Q: What does dielectric-dependent r2SCAN hybrid on r2SCAN geometries give for cobalt interstitial at the extrinsic Frank partial in silicon in Fd-3m (Burgers vector 1/3⟨111⟩, line along ⟨110⟩, fault plane (111), core structure: 5/7 ring, with every atom fourfold, one defect per 15.4 Å of line) (remark: the same calculation in r2SCAN missed its lab check)?
A: The defect–dislocation binding energy at midgap EF, q = 0 at the core and q = +1 in the bulk, positive for attraction is 0.52 eV.

Q: What does r2SCAN give for an O atom (bonded to 3 Zn; 3.21 Å from the defect) at an O vacancy holding two H (charge 0; as two H on metals; the missing O was bonded to 1 Ga and 3 Zn; nearest metals Zn at 1.6 Å, Ga at 1.9 Å, Zn at 1.9 Å, Zn at 3.0 Å and Zn at 3.2 Å) in amorphous Ga-Zn mixed oxide with a molar Ga-to-Zn ratio of 1:2 (remark: such values missed their lab check; a learned potential made the glass)?
A: The ¹⁷O C_Q is 2.20 MHz and the electric-field-gradient (EFG) asymmetry η is 0.52.

Q: What does r2SCAN ΔSCF on r2SCAN+rVV10 geometries give for a C atom (bonded to 2 H and 2 C; one of 2 alike) of intact adsorbed tricarbonyl(1,3-cyclohexadiene)ruthenium on OH-terminated m-HfO2(-111) (terminal OH: 2.3 nm⁻², bridging OH: 2.3 nm⁻²) (surface coverage 0.76 nm⁻²) (remark: its lab check passed, but had no case like this)?
A: The C 1s binding energy (referenced to the vacuum level of the adsorbate-free surface, calibrated to one measured line) is 290.48 eV.

Task: estimate the detailed balance with unit sticking on optB88-vdW//rev-vdW-DF2 result for adsorbed SiI4 on Si-terminated NiSi2(111) (remark: the same calculation in rev-vdW-DF2 missed its lab check on binding energies; an adsorbate has partly split).
Answer: base-10 logarithm of the desorption rate constant in s⁻¹ at 200 °C 5.0, base-10 logarithm of the desorption rate constant in s⁻¹ at 300 °C 6.8 and base-10 logarithm of the desorption rate constant in s⁻¹ at 400 °C 8.1

Task: estimate the r2SCAN result for an In atom (bonded to 5 O; 2.80 Å from the defect) at interstitial H (charge -1; as H on metal; nearest metals In at 1.8 Å, Ga at 2.7 Å, In at 2.8 Å, Ga at 2.9 Å and Ga at 3.1 Å) in amorphous In-Ga mixed oxide with a molar In-to-Ga ratio of 1:1 (remark: not checked against measurements; a learned potential made the glass; usually not the lowest form at this charge; without the cell's charged background, about 0.2 eV higher per unit of positive charge; with the core hole its sign may differ).
Answer: initial-state contribution to the In 1s binding energy shift from the average over In atoms in the defect-free film 0.10 eV and initial-state chemical shift of the In 1s XPS binding energy from the same atom's defect-free value -0.05 eV

Task: estimate the ωB97M-V//ωB97X-D3(BJ) result for the gas-phase dissociative electron attachment e⁻ + SnMe3(SiCl3) → SnMe2(SiCl3) + CH3⁻ (remark: not checked against measurements).
Answer: reaction threshold energy from thermochemistry at 0 K 2.88 eV

Q: What does transition-state theory on rev-vdW-DF2//r2SCAN+rVV10 give for the etch step H2O2(g) → H2O (near the surface, with no covalent bond to it) + O (on the site's own Si and its neighbour Ge), with the surface's Si-Ge (the named bond) parted (the first reaction of H2O2 near the Si-Ge dimer bond of (*Ge)(*GeH)(*Si)SiH) on Si0.5Ge0.5(100)-(2×1) surface, each dimer atom capped by one H (reactant-state bonds at one Si centre: r(Si–H) = 1.49 Å, r(Si–Si) = 2.36 Å, r(Si–Ge) = 2.40/2.45 Å, cell area = 1.22 nm²) (remark: r2SCAN+rVV10 missed its lab check on barriers; another bond may react more easily; one random arrangement of the alloy)?
A: The log10 of the reaction rate per free site (s⁻¹) from the gas at 1 Torr and 25 °C is -3.2, the log10 of the reaction rate per free site (s⁻¹) from the gas at 1 Torr and 250 °C is -0.8, the log10 of the reaction rate per free site (s⁻¹) from the gas at 1 Torr and 600 °C is 0.7, the common logarithm of the elementary-step rate constant in s⁻¹ at 25 °C, referenced to the adsorbed state is 3.4 and the common logarithm of the elementary-step rate constant in s⁻¹ at 250 °C, referenced to the adsorbed state is 7.0.

Task: estimate the PBEsol on r2SCAN geometries result for La on Zr's site (2.8 Å into the monoclinic ZrO2(010) from the electrode's outer plane; nearest its centre are La at 0.0 Å, O at 2.2 Å and O at 2.3 Å) in a stack of monoclinic ZrO2(010) between TiN(001) electrodes with 5.5 more O per nm² (remark: atoms' shifts narrowly missed their lab check; one small model of the interface; includes a wider rearrangement of the stack).
Answer: initial-state shift in the 1s binding energy of one oxygen atom caused by the defect centered 2.2 Å away -0.24 eV, defect-induced initial-state O 1s binding-energy shift for one atom 2.3 Å from the defect center (lower-valued of 2 site types at that distance) -0.34 eV, initial-state O 1s BE shift due to the defect for the atom with the higher of 2 distinct values 2.3 Å from its center -0.23 eV, initial-state shift in the 1s binding energy of one oxygen atom caused by the defect centered 2.4 Å away -0.19 eV, initial-state shift in the 1s binding energy of one oxygen atom caused by the defect centered 2.5 Å away -0.11 eV and initial-state shift in the 1s binding energy of one oxygen atom caused by the defect centered 2.6 Å away -0.23 eV

Task: estimate the r2SCAN (VASP) result for the Sn_Si substitutional defect at a (0001) double Shockley SF (DSSF) with (6,2) stacking in silicon carbide in P63mc (polytype 4H, Zhdanov numbers along the outward normal of the Si face, net charge 0).
Answer: QTAIM charge of Sn in the site adjacent to the fault plane 1.5 e, closest tin–carbon contact at the position nearest the plane of the fault 2.086 Å, off-center displacement of Sn at the site closest to the fault plane 0.00 Å, tin Bader net charge away from the fault (bulk-like site) 1.5 e, distance from Sn to its nearest C neighbor in the bulk-like region far from the fault 2.088 Å and Sn off-site displacement (far from the fault plane) 0.01 Å

Task: estimate the HSE06 on r2SCAN geometries result for an O atom (bonded to 3 In and 1 Zn; 2.93 Å from the defect) at an O vacancy (charge 0; the missing O was bonded to 3 In and 1 Ga; nearest metals In at 1.3 Å, Ga at 2.0 Å, In at 2.4 Å, In at 2.5 Å and Zn at 3.1 Å) in amorphous In-Ga-Zn oxide (In:Ga:Zn = 1:2:1) (remark: such values missed their lab check; a learned potential made the glass).
Answer: ¹⁷O C_Q 2.55 MHz

Q: What does r2SCAN+rVV10 give for SiBr4 on clean Ru(0001) (adsorbed without dissociation, 0.99/nm²) (remark: at best metastable, as a reacted form is lower in r2SCAN+rVV10)?
A: The distortion energy of the surface on adsorption is 0.10 eV, the deformation energy of the adsorbate is 0.22 eV, the interaction energy between the distorted adsorbate and distorted surface is -1.68 eV, the adsorption energy contribution from nonlocal vdW correlation is -0.73 eV, the change in zero-point energy upon adsorption is -0.01 eV and the maximum harmonic frequency of the adsorbate is 454 cm⁻¹.

Q: What does r2SCAN give for an O atom (bonded to 1 Ga and 2 Zn; 3.26 Å from the defect) at an O vacancy (charge 0; the missing O was bonded to 1 Ga and 2 Zn; nearest metals Ga at 1.6 Å, Zn at 1.6 Å, Zn at 1.7 Å, Zn at 3.2 Å and Ga at 3.3 Å) in amorphous Ga-Zn mixed oxide with a molar Ga-to-Zn ratio of 1:5 (remark: not checked against measurements; a learned potential made the glass; with the core hole its sign may differ)?
A: The initial-state contribution to the O 1s binding energy shift from the average over O atoms in the defect-free film is -0.07 eV and the initial-state chemical shift of the O 1s XPS binding energy from the same atom's defect-free value is 0.08 eV.

Task: estimate the transition-state theory on PBE0-D3(BJ) result for the gas-phase reaction Mo(OiPr)5 → MoH(OiPr)4 + Me2CO (remark: not checked against measurements; the saddle lies below the separated products).
Answer: log10(k∞/s⁻¹) at 200 °C -4.9, log10(k∞/s⁻¹) at 300 °C -1.7 and log10(k∞/s⁻¹) at 400 °C 0.5

Q: What does PBEsol give for perovskite LaAlO3 ((001) film at +3% biaxial strain, space group Imma, pseudocubic axes a ≤ b, single domain at 0 K and fixed strain) (remark: not checked against measurements)?
A: The mean static relative permittivity is 33.1, the static εr perpendicular to the film surface is 24.3, the static dielectric constant along a is 37.5, the static κ along the b axis is 37.5 and the static k value in the c direction is 24.3.

Task: estimate the LAK on r2SCAN geometries result for an O atom (bonded to 2 Ga and 1 Zn; 3.60 Å from the defect) at interstitial H (charge -1; as a hydroxyl; nearest metals Ga at 2.5 Å, Ga at 2.5 Å, Zn at 2.9 Å, Ga at 3.0 Å and Ga at 3.2 Å) in amorphous Ga-Zn mixed oxide with a molar Ga-to-Zn ratio of 2:1 (remark: such values missed their lab check; a learned potential made the glass; metals trap two of the electrons, and in HSE06 such forms are almost never as stable as charge +1; includes a lasting rearrangement of the glass).
Answer: ¹⁷O C_Q 4.47 MHz

Q: What does PBEsol give for the titanium-containing Σ = 7 (321)[-111] symmetrical tilt boundary in body-centred cubic Mo (with 1.08 solute atoms per square nanometre) (remark: the same calculation in r2SCAN missed its lab check; the solute's site lies off the boundary plane)?
A: The ΔE_seg of the lowest-energy segregation site vs. the most stable bulk Mo site (negative = favourable) is 0.04 eV.